Calculated properties

[r2SCAN-D4//ωB97X-D3(BJ)] reactant complex of the gas-phase abstraction Ti(CH3CH(CH3)O)4 + H → Ti(CH3CH(CH2)O)(CH3CH(CH3)O)3 + H2, doublet spin state (remark: not checked against measurements): relative enthalpy at 298 K (vs. separated reactants) = -3.7 kJ/mol
[rev-vdW-DF2] substitutional S at one Se site next to a vacant Se site in the same Se plane of freestanding single-layer 2H-WSe2 (remark: not checked against measurements): E_f^0 (α-S and solid Se references) = 2.19 eV
[r2SCAN on HSE06 geometries] α-Al2O3 in #167, Ga(Al)–Zr(Al) pair, charge 0, spin 1/2, about C1 symmetry, nucleus: Zr with 6 O at 2.00 to 2.19 Å, part of the defect and with the most spin (remark: not checked against measurements; this charge is never the stable one): ⁹¹Zr quadrupole coupling constant C_Q = -44.5 MHz
[r2SCAN with HSE06 band edges] bromellite (BeO), Mg(i) defect, dopant-favourable growth limit, μ_Mg − μ_Mg(elemental) = 0 eV (remark: a lower state may be missing; not checked against measurements): charge-state +1 formation energy (E_F at the VB maximum) = 3.25 eV
[r2SCAN+rVV10] hydroxylated (101) surface of α-cristobalite SiO2 with 4.9 single silanol groups nm⁻², etch step (*O)3SiF + HF(g) + NH3(g) → (*O)2SiF2 + *OH + NH3(g) (HF breaking the Si-O back bond, with NH3 as the proton's relay), surface unit cell of 1.63 nm² (remark: this method missed its lab check on barriers): intrinsic activation energy (relative to the adsorbed reactant) = 1.12 eV, transition-state energy relative to the separated reactants = -0.55 eV, E_a,reverse relative to an intermediate = 0.41 eV
[DD-PBE0 on HSE06 geometries] diamond (C), As(C)–N(C) pair, charge +1, spin 1/2, about Cs symmetry, nucleus: C with 4 C at 1.48 to 1.55 Å, 1.48 Å from the atom with the most spin, mean of 2 alike: isotropic ¹³C hyperfine coupling constant = -24.9 MHz, anisotropic ¹³C HFC A_aniso (A∥ = A_iso + 2A_aniso) = 1.18 MHz, N↑ − N↓ in the atom's Voronoi cell = 0.000 electrons
[r2SCAN] Mo3Al in #223, Ar(i) defect, Ar partial pressure 1 bar, compound phases not considered (remark: not checked against measurements): base-10 logarithm of the solid solubility of argon at 100 °C in atoms per matrix atom = -178.9, base-10 logarithm of the solid solubility of argon at 400 °C in atoms per matrix atom = -102.3, base-10 logarithm of the solid solubility of argon at 800 °C in atoms per matrix atom = -66.8
[harmonic transition-state theory on r2SCAN+rVV10//rev-vdW-DF2] the reaction Ir(acac)3* → Ir(CH3C(O)CC(CH3)O)(acac)2* + H* on Ir(211) precovered with 5.5 O per nm², 1.82 nm² cell, acac: acetylacetonate (remark: the same calculation in rev-vdW-DF2 missed its lab check on clean surfaces' barriers; the layer rearranges into a higher form than its reference, and a lower one may exist; the search may have missed a lower arrangement of the layer; may be too fast, as any rise to the separated fragments isn't counted): log10(k_f/s⁻¹) at 200 °C = 1.9, log10(k_f/s⁻¹) at 300 °C = 3.9, log10(k_f/s⁻¹) at 400 °C = 5.3
[r2SCAN ΔSCF on r2SCAN+rVV10 geometries] bare Ti(0001), O atom (in C2H3O; bonded to C, and to 3 Ti of the surface) of reacted acetic acid (split into C2H3O (on Ti) and OH (on Ti)), coverage 0.84 per nm² (remark: its lab check passed, but had no case like this; other products may be lower): O 1s binding energy (referenced to the Fermi level, calibrated to one measured line) = 532.20 eV
[B2GP-PLYP-D3(BJ)//ωB97X-D3(BJ)] gas-phase dissociative ionization e⁻ + As(NMe2) → As + NMe2⁺ (rearranged) + 2 e⁻ (remark: not checked against measurements; a ground state's spin is unsure): thermochemical threshold at 0 K = 7.95 eV
[PBEsol ΔSCF on r2SCAN geometries] GaAs, N(As)–Sn(Ga) pair, charge -1, atom: Ga with 1 N at 1.93 Å and 3 As at 2.45 to 2.55 Å, 1.9 Å from the defect (remark: such values missed their lab check, which had only other elements; one k-point can split like atoms by about 0.3 eV): Ga 2p core-electron binding energy shift (ΔCEBE) relative to the pristine lattice = -0.24 eV
[PBEsol] single Fe adatom on 1L-MoSe2 (remark: the same calculation in r2SCAN+rVV10 missed its lab check on metal adatoms): E_ad, free-atom reference (negative for exothermic adsorption) = -2.404 eV